Simulation summary

CdMgS2 (Pmn2_1), [001] axis strained uniaxially by -1.2% by DFT-PBEsol → energy relative to the unstrained cell 0.284 meV/atom, uniaxial stress, positive in tension -0.315 GPa
Ta2Mo2CN3 (Pmm2) by PBEsol+DMFT → largest lasting moment of a d shell in the paramagnet 0.070 μB, largest instantaneous moment of a d shell 1.685 μB, mass enhancement of the quasiparticles 1.077
YCuTe2 (P3m1) by DFT (r2SCAN) (remark: without LO-TO splitting) → highest zone-center phonon 184 cm⁻¹
Hf3Zn2In (P4/mmm), +1% uniaxial strain along [001], other dimensions held by hybrid DFT (HSE06) → density of states within about 0.2 eV of the Fermi level 0.626 states/eV per atom, energy relative to the unstrained cell 0.978 meV/atom, uniaxial stress, positive in tension 1.506 GPa
In2AlN2As (P3m1) by DFT (r2SCAN) → density 5.691 g/cm³, mean distance to the nearest neighbour 2.117 Å, lattice constant a 3.649 Å, lattice constant c 18.19 Å, mean distance from the As site to its 4 nearest neighbours 2.485 Å
GaAl2BN4 (I-4), under biaxial strain of -3% in the (001) plane by PBEsol on HSE06 bands + SOC → electron mobility at 300 K (mean over directions) 418.9 cm²/(V s), electron mobility at 300 K (in the strained plane, on average) 465.4 cm²/(V s), electron mobility at 300 K (normal to the strained plane) 326.1 cm²/(V s), hole mobility at 300 K (mean over directions) 73.72 cm²/(V s), hole mobility at 300 K (in the strained plane, on average) 76.92 cm²/(V s), hole mobility at 300 K (normal to the strained plane) 67.33 cm²/(V s)
Sr2AlTaO6 (I4/m), on the lattice of Sr2AlBiO6 by DFT-PBEsol → lowest optical phonon at the zone centre (negative if imaginary) 55.68 cm⁻¹
SiGe4C (P3m1) by PET-OMat-S (machine-learned potential) → volume 19.2 Å³ per atom
BaSrInRh3O8 (R3m) by DFT-PBEsol (remark: doubtful) → mean electronic relative permittivity 6.259, long-wavelength refractive index (mean over directions) 2.502
Cs6OTe2 (Fm-3m) by r2SCAN+D3(BJ)-ATM → lowest optical phonon at the zone centre (negative if imaginary) 25.62 cm⁻¹, mean electronic relative permittivity 4.158, long-wavelength refractive index (mean over directions) 2.039, birefringence (extraordinary less ordinary index) 0.000
Ba2Fe2Rh2SbAs3 (C2) by DFT (r2SCAN) → volume 21.6 Å³ per atom
BeZn2STe2 (P6_3mc), under biaxial strain of -3% in the (11-20) plane by hybrid DFT (HSE06) → volume 22.8 Å³ per atom